In experiments on CdGeP2 (I-42d), the electronic permittivity is 9.85 (chalcopyrite). Within r2SCAN with independent particles and HSEsol's gap, CdGeP2 chalcopyrite (gap: own, wavelength: 589, thickness: 500) is found to have a polarization anisotropy of the absorption onset of 0.21 eV, an optical absorption coefficient α at 589 nm of 2.23 per μm, a maximum theoretical power conversion efficiency (PCE) of a solar absorber layer 500 nm thick of 22.2 % and an ε_∞ (IPA) of 10.11. MgHg2Cd2Te5 in R3m (gap: HSE06, wavelength: 589, thickness: 30) was studied in r2SCAN+rVV10 with independent particles and HSE06's gap, where its polarization anisotropy of the absorption onset equals 0.22 eV, its optical absorption coefficient α at 589 nm equals 9.40 per μm, its maximum theoretical power conversion efficiency (PCE) of a solar absorber layer 30 nm thick equals 8.1 % and its ε_∞ (IPA) equals 8.65.